DFT results

Compound & System & Functional & Remark & Isotropic hyperfine parameter a for zirconium-91 [MHz] \\
\hline
monoclinic ZrO2 & Mg_Zr-Ta_Zr pair, charge 0, spin 1/2, about C1 symmetry, nucleus: Zr with 7 O at 2.03 to 2.27 Å, 2.2 Å from the atom with the most spin & PBEsol on HSE06 geometries & this charge is never the stable one; the isotropic part is numerically unsure by about 3 MHz; the isotropic part lacks core polarization & 8.61 \\